First-principles data

m-hafnium(IV) oxide, vacant Hf site, total spin moment of 0 μB in the -2 charge state and 1 μB in the -3 charge state, with a metastable structure in the -3 charge state / HSE06 + one-dimensional multiphonon theory (remark: one charge is never the lowest (negative U); the carrier changes its orbital on the way; one vibration describes it poorly; the host also self-traps holes; from an extrapolated curve; other routes probably dominate; such values missed their lab check badly, and real capture can be far faster) / direct multiphonon capture cross-section at 300 K (hole capture at charge -3) 1.3e-16 cm² / direct multiphonon capture cross-section at 150 K (hole capture at charge -3) 4.1e-21 cm² / direct multiphonon capture cross-section at 450 K (hole capture at charge -3) 3.4e-15 cm² / direct multiphonon capture coefficient at 300 K (hole capture at charge -3) 8.3e-10 cm³/s / activation energy of the capture cross-section near 300 K (hole capture at charge -3) 0.26 eV
4H-carborundum (space group P63mc, #186), pair made of As at the Si position and a vacant C site, C(h) and Si(h) sites, M = 0 μB (q = +1) and 1 μB (q = 0) / r2SCAN + one-dimensional multiphonon theory with HSE06 coupling (remark: the carrier changes its orbital on the way; from an extrapolated curve; other routes probably dominate; such values missed their lab check badly, and real capture can be far faster) / direct multiphonon capture cross-section at 300 K (electron capture at charge +1) 2.7e-15 cm²
quartz (silicon(IV) oxide) (space group P3221, #154), Fe at the Si position, overall spin moment 5 μB when the defect charge is -1, 4 μB when it is -2 / HISS + one-dimensional multiphonon theory with HSE06 coupling (remark: the repulsion is overstated; depends on where the coupling is taken; such values missed their lab check badly, and real capture can be far faster) / direct multiphonon capture cross-section at 300 K (electron capture at charge -1) 2.3e-21 cm²
wurtzite gallium mononitride, Cr at the Ga position, overall spin moment 3 μB when the defect charge is 0, 4 μB when it is -1 / HSE06 + one-dimensional multiphonon theory (remark: such values missed their lab check badly, and real capture can be far faster) / direct multiphonon capture cross-section at 300 K (electron capture at charge 0) 1.4e-17 cm² / direct multiphonon capture cross-section at 150 K (electron capture at charge 0) 1.1e-17 cm² / direct multiphonon capture cross-section at 450 K (electron capture at charge 0) 1.9e-17 cm² / direct multiphonon capture coefficient at 300 K (electron capture at charge 0) 3.7e-10 cm³/s / activation energy of the capture cross-section near 300 K (electron capture at charge 0) 0.02 eV
beta-trisilicon tetranitride, Bi at the Si position, overall spin moment 0 μB when the defect charge is -1, 1 μB when it is -2 / HSE06 + one-dimensional multiphonon theory (remark: it has rearranged away from the named sites; other routes probably dominate; such values missed their lab check badly, and real capture can be far faster) / direct multiphonon capture cross-section at 300 K (electron capture at charge -1) 1.6e-20 cm² / direct multiphonon capture cross-section at 150 K (electron capture at charge -1) 2.8e-21 cm² / direct multiphonon capture cross-section at 450 K (electron capture at charge -1) 3.3e-20 cm² / direct multiphonon capture coefficient at 300 K (electron capture at charge -1) 2.2e-13 cm³/s / activation energy of the capture cross-section near 300 K (electron capture at charge -1) 0.05 eV
InGaZnO4 (space group P2/m), Al on Ga's site next to a vacancy of O, with its cations ordered, on the O site with 2 Ga + 2 Zn neighbours at a mean 1.99 Å, net spin 1 μB at charge +1 and 0 μB at charge 0, in a metastable form at charge +1 / DD-r2SCAN + one-dimensional multiphonon theory with HSE06 coupling (remark: one charge is never the lowest (negative U); the pair isn't bound at some charges; from an extrapolated curve; near or past the s-wave limit, so it only shows fast capture; such values missed their lab check badly, and real capture can be far faster) / direct multiphonon capture cross-section at 300 K (electron capture at charge +1) 4.1e-12 cm²
corundum (aluminum(III) oxide), S at the O position, overall spin moment 1 μB when the defect charge is +1, 0 μB when it is 0 / DD-r2SCAN + one-dimensional multiphonon theory with HSE06 coupling (remark: one charge is never the lowest (negative U); such values missed their lab check badly, and real capture can be far faster) / direct multiphonon capture cross-section at 300 K (hole capture at charge 0) 9.1e-19 cm²
diamond cubic elemental silicon, interstitial N atom, total spin moment of 1 μB in the 0 charge state and 0 μB in the -1 charge state, with a metastable structure in the -1 charge state / HISS + one-dimensional multiphonon theory with HSE06 coupling (remark: such values missed their lab check badly, and real capture can be far faster) / direct multiphonon capture cross-section at 300 K (electron capture at charge 0) 1.1e-14 cm²